| Formula | Symmetry | System | Theory | Remark | Result |
|---|---|---|---|---|---|
| ordered In0.25Al0.75Sb | P-43m, cubic | electrons in the conduction band | r2SCAN + spin-orbit coupling | The undoped crystal's own electrons and holes change the coefficient by 10 μV/K or more up to 10¹⁸ per cm³ at 900 K, and the second set's often at heavier doping and lower temperature too. Those values hang on the gap, and on giving electrons and holes the same relaxation time. r2SCAN usually makes a gap too narrow. HSE06 gives these bands a gap of 1.27 eV | (PF/τ)_max (300 K, abs(S) ≥ 100 μV/K) 3.2 ×10¹⁰ W/(m K² s) |
| KH4F5 | I41/a, tetragonal | hole transport | r2SCAN + spin-orbit coupling | The holes are so heavy that they may hop rather than move in bands, which the calculation assumes | peak relaxation-time-normalized power factor at 300 K 5.0 ×10¹⁰ W/(m K² s); peak relaxation-time-normalized power factor at 600 K 4.2 ×10¹⁰ W/(m K² s); peak relaxation-time-normalized power factor at 900 K 3.7 ×10¹⁰ W/(m K² s) |